When ordered MgSnP₀.₅As₁.₅ (#5) is calculated with DFT-r2SCAN, the electron effective mass is 0.11 electron masses.
When ordered CaAuP₀.₅Sb₀.₅ (#156) (under 2 GPa pressure) is calculated with DFT-r2SCAN (remark: without LO-TO splitting), the highest zone-center phonon is 215 cm⁻¹.
When ordered Ge₀.₂₅Si₀.₇₅ (#59) (+3% biaxial strain parallel to (001), zero out-of-plane strain) is calculated with DFT-r2SCAN, the calculated band gap is 0.5 eV.
When ZnSi (#62) is calculated with r²SCAN+SOC, the volume is 17 Å³ per atom.